Formula; Space group; System; Method; Result
Ag5Ti3; Amm2, #38; -; DFT (PBEsol); "density of electronic states g(E) within roughly 0.4 eV on either side of the Fermi level 0.956 states/eV per atom; spin polarization near EF 8.61 %; G_Hill 36.96 GPa; VRH-averaged elastic modulus E 100.8 GPa; highest phonon frequency at q = 0 for the cell used in the calculation 215.2 cm⁻¹; maximum local spin moment 1.047 Bohr magnetons"
In4B3Sb3As4; R3m; -; DFT (PBEsol); density of electronic states g(E) within roughly 0.4 eV on either side of the Fermi level 0.316 states/eV per atom
Al3FeTi2; R-3m, #166; -; r2SCAN meta-GGA; "density of electronic states g(E) within roughly 0.4 eV on either side of the Fermi level 0.767 states/eV per atom; spin polarization near EF 9.55 %; highest phonon frequency at q = 0 for the cell used in the calculation 558.1 cm⁻¹; maximum local spin moment 2.415 Bohr magnetons"
Ti4HfS4Se6; P3m1, #156; -3.6% uniaxial strain parallel to [1-100]; rVV10; "density of electronic states g(E) within roughly 0.4 eV on either side of the Fermi level 0.359 states/eV per atom; energy difference ΔE with respect to the unstrained lattice 9.524 meV/atom; stress along the uniaxial loading direction (positive for tension) -3.852 GPa"
Al2TaTi5C4; P-3m1, #164; -; DFT (PBEsol); "density of electronic states g(E) within roughly 0.4 eV on either side of the Fermi level 0.341 states/eV per atom; G_Hill 130.4 GPa; VRH-averaged elastic modulus E 312.9 GPa; elastic stiffness c11 361.8 GPa; elastic stiffness c12 86.60 GPa; elastic stiffness c13 93.10 GPa"
SnInRh; Ima2, #46; -; BEEF-vdW; "density of electronic states g(E) within roughly 0.4 eV on either side of the Fermi level 0.506 states/eV per atom; alloy formation enthalpy from the I4/mcm parent compounds RhSn2 and RhIn2 -0.831 meV/atom"
Ag2Cu2Rh; C2/m, #12; -; r2SCAN meta-GGA; "density of electronic states g(E) within roughly 0.4 eV on either side of the Fermi level 0.563 states/eV per atom; highest phonon frequency at q = 0 for the cell used in the calculation 205.0 cm⁻¹; alloy formation enthalpy from the I4/m parent compounds RhCu4 and RhAg4 85.06 meV/atom"
W3NiTiHf; R3m, #160; -; DFT (PBEsol); "density of electronic states g(E) within roughly 0.4 eV on either side of the Fermi level 1.055 states/eV per atom; G_Hill 77.91 GPa; VRH-averaged elastic modulus E 208.9 GPa; highest phonon frequency at q = 0 for the cell used in the calculation 308.1 cm⁻¹; alloy formation enthalpy from the F-43m parent compounds HfTiNi4 and HfTiW4 115.7 meV/atom; ν_VRH 0.341"
Pt6VTa; Cmmm, #65; -; PBEsol+SOC; "density of electronic states g(E) within roughly 0.4 eV on either side of the Fermi level 0.726 states/eV per atom; maximum local spin moment 0.742 Bohr magnetons; largest magnitude of the atomic orbital moment μL 0.052 Bohr magnetons"
B7N4Sb3; I-4m2, #119; -; DFT (PBEsol); density of electronic states g(E) within roughly 0.4 eV on either side of the Fermi level 0.198 states/eV per atom
Ta3Nb3Cd3Ag; Amm2; -; r2SCAN+SOC; density of electronic states g(E) within roughly 0.4 eV on either side of the Fermi level 0.585 states/eV per atom
WTaO4; P-42_1m, #113; -; DFT (PBEsol); "density of electronic states g(E) within roughly 0.4 eV on either side of the Fermi level 0.381 states/eV per atom; G_Hill 122.1 GPa; VRH-averaged elastic modulus E 319.7 GPa; elastic stiffness c11 399.0 GPa; elastic stiffness c12 298.1 GPa; elastic stiffness c13 187.3 GPa"